DFT results

Compound & Space group & System & Functional & Remark & Mean biaxial stress (tension positive) [GPa] \\
\hline
MnN & I4/mmm & +2% biaxial strain in the (001) plane & LDA & - & 10.06 \\
Ir$_{3}$MoTi$_{2}$Hf$_{2}$ & No. 119 & biaxially strained by +1% in the (001) plane, cell otherwise fixed & r²SCAN & - & 4.944 \\
TiWO$_{4}$ & No. 109 & biaxially strained by +2.4% in the (001) plane, cell otherwise fixed & r²SCAN & - & 12.46 \\
Cr$_{3}$Ge & No. 225 & -0.5% (111) biaxial strain & r²SCAN & - & -1.115 \\
NiCo$_{2}$Fe & No. 119 & -0.8% (001) biaxial strain & PBEsol & doubtful & -2.244 \\
CaOF & C2/m & +3.6% biaxial strain in the (001) plane, other dimensions held & PBEsol & - & 6.460 \\
ZnSc$_{2}$Sb$_{4}$ & No. 115 & +0.8% (001) biaxial strain & r²SCAN & - & 0.873 \\
Ga$_{2}$Pd$_{4}$Mg$_{3}$ & No. 164 & biaxially strained by +2.4% in the (0001) plane, cell otherwise fixed & HSE06 & - & 5.547 \\
BiIn & No. 129 & -2.4% (100) biaxial strain & r²SCAN & - & -1.067 \\